Simulation summary

According to r2SCAN, tetragonal Sr₂Cu₃Ga₅ (P4̄m2, tetragonal) has an unscreened Drude ħω_p of 4.91 eV, a minimum unscreened plasma energy over polarizations of 2.37 eV, a first (lowest) plasmon energy of 12.53 eV, a LSPR quality factor −ε′/ε″ (λ = 633 nm) of 0.45, an opaque-surface solar absorptance α_sol of 35 % and a luminous transmittance T_lum for a 10 nm thin film of 21 %.

According to r2SCAN, orthorhombic HfNb₂Si (Cmcm, orthorhombic) has an ε″ (interband, 3 eV) of 15 and an ε″ (interband, 5 eV) of 11.

At the r2SCAN level, rhombohedral SrRuGa₂ (R3̄m, rhombohedral) shows a plasma energy of 4.52 eV, a Fermi-surface rms average of vF of 6.30 ×10⁵ m/s, a ρ0λ product of 16.4 ×10⁻¹⁶ Ω m², a minimum plasma energy ħω_p of 1.30 eV, a max. plasma freq. of 5.45 eV and a ρ0λ along the best axis of 11.4 ×10⁻¹⁶ Ω m².

At the r2SCAN level, orthorhombic SrCa₂Ga (Cmcm, orthorhombic) shows a 11 component of the elastic stiffness tensor in Voigt notation of 49.9 GPa, a 12 component of the elastic stiffness tensor in Voigt notation of 6.6 GPa, a 13 component of the elastic stiffness tensor in Voigt notation of 22.3 GPa, a 22 component of the elastic stiffness tensor in Voigt notation of 40.3 GPa, a 23 component of the elastic stiffness tensor in Voigt notation of 17.4 GPa and a 33 component of the elastic stiffness tensor in Voigt notation of 24.6 GPa.

At the r2SCAN level, orthorhombic Ca₁₁AlP₉ (Iba2, orthorhombic) shows an effective mass of electrons along the crystallographic b axis of 0.93 mₑ, an electron effective mass me* along the c direction of 1.7 mₑ and an a-axis electron effective mass of 20 mₑ.

According to r2SCAN, cubic Ti₄Ru₇Ge₆ (Im3̄m, cubic) has a L* value of 80, a CIELAB a* (+ red, − green) of 1, a b* value of 1 and a C* (CIELAB color) of 1.

According to r2SCAN, tetragonal LaY₅Al₄ (P4/mmm, tetragonal) has a B0 of 51 GPa.

According to r²SCAN+rVV10, orthorhombic Sr₂OBr₂ (Ibam, orthorhombic) has an O 2p electron count per atom (filled states) of 5.4, a mean energy of the filled oxygen 2p states measured from the valence band edge of -0.39 eV, a Br 4p electron count per atom (filled states) of 5.7 and a mean energy of the filled bromine 4p states measured from the valence band edge of -2.13 eV.